First-principles data

Q: What does DFT (r2SCAN) give for AlTa<sub>7</sub>N<sub>8</sub> (aluminum tantalum nitride) [Fm-3m, cubic]?
A: The computed band gap is 0.00 eV.

Q: What does hybrid DFT (HSE06) give for a (210) slab of Cd<sub>4</sub>TeSe<sub>3</sub> [P-43m, cubic] (terminated by half a layer of Se over Cd, Te (out of TeSe) and Cd, from the bulk band edges)?
A: The ionization potential is 6.65 eV.

Q: What does r2SCAN with HSE06 band edges give for a vacancy on the boron sublattice in B<sub>2</sub>CS [I-42d, tetragonal] (in the growth that favours it most)?
A: The formation energy with Fermi level at valence band top (charge +3) is 3.57 eV, the formation energy with Fermi level at valence band top (charge +2) is 3.52 eV, the formation energy with Fermi level at valence band top (charge +1) is 3.11 eV, the formation energy with Fermi level at valence band top (charge 0) is 3.24 eV, the formation energy with Fermi level at valence band top (charge -1) is 3.90 eV and the formation energy with Fermi level at valence band top (charge -2) is 6.16 eV.

Task: estimate the r2SCAN+rVV10 with HSE06 band edges result for a vacancy on the germanium sublattice in GeSiS<sub>3</sub> [P2<sub>1</sub>/c, monoclinic] (remark: further charges may be stable).
Answer: transition level above valence band (-1/-2) 1.37 eV and transition level below conduction band (-1/-2) 1.53 eV

Q: What does hybrid DFT (HSE06) give for F on O's site in BaTi4O9 [Pmmn] (site 4e at 0.25 0.6 0.94) (remark: further charges may be stable)?
A: The emission width at 300 K (hole capture at charge 0) is 0.74 eV.

Q: What does r2SCAN with HSE06 band edges give for a dysprosium-for-ruthenium substitution in Ru<sub>3</sub>Al<sub>2</sub>Si<sub>3</sub> (ruthenium aluminum silicide) [P-1, triclinic] (site 2i at 0.04 0.29 0.42, in the growth that favours it most)?
A: The formation energy with Fermi level in mid gap is 4.29 eV.

Task: estimate the hybrid DFT (HSE06) result for an arsenic-for-hafnium substitution in monoclinic HfO<sub>2</sub>.
Answer: transition level above valence band (+1/-1) 2.22 eV and transition level below conduction band (+1/-1) 3.50 eV

Task: estimate the DFT (r2SCAN) result for a (1-13) slab of Ta<sub>3</sub>S<sub>5</sub> (tantalum sulfide) [P1, triclinic] (terminated by 2 S (out of 5 S) over 5 Ta and, on the other side, terminated by 3 S (out of 5 S) over TaS<sub>5</sub>, pattern: 2 of 2 that end so).
Answer: mean surface energy 1.17 J/m² and mean tensile surface stress averaged over directions 1.3 N/m